hexagonal antiperovskite Ba3BiN
functional: r²SCAN+rVV10
highest Γ-point phonon frequency without LO–TO splitting: 447 cm-1
wavenumber of the most intense infrared absorption band: 329 cm-1
relative contribution of the strongest band to the total infrared intensity: 51 %
IR intensity of the strongest mode: 2616 km/mol per formula unit
volume-normalised total infrared band strength: 30.34 km/mol per Å³